CO on clean Ru(0001), intact molecule, surface coverage 0.99 nm^-2; rev-vdW-DF2; shortest bond from adsorbate C to surface Ru: 1.89 Å